DFT results

[PBEsol] Fe2Co3Ni3 (P4mm): electronic DOS in a window of about ±0.2 eV centered on the Fermi energy = 0.765 states/eV per atom, near-E_F spin polarization = -59.24 %, highest spin moment of any atom = 2.700 Bohr magnetons